Computed values

Within transition-state theory on r2SCAN+rVV10 (no better than guessing on published processes), the initial uptake of (1-ethyl-1,4-cyclohexadiene)(ethylbenzene)ruthenium after the inhibitor pyridine (100 Pa; a layer with a one-molecule gap in each cell wherever it stays) on clean TiN(100) vs. amorphous Si3N4 (4.3 NH2/nm², 4.3 NH/nm²) (precursor at 10 Pa) (remark: this method missed its lab check on sticking probabilities; first steps on ideal surfaces, not a film's selectivity; one patch of a glass that a learned potential made; the limits are for a further step that takes 1 s or no time; the slab has a lower form; this approach missed its lab check on selectivity; uptake on Si3N4 is rough; uptake on TiN(100) may be too low) is found to have a lower limit of the base-10 logarithm of the rate of uptake on TiN(100) relative to that on Si3N4 at 150 °C of -35.4 and an upper limit of log10 of the uptake rate on TiN(100) over that on Si3N4 at 150 °C of -33.2.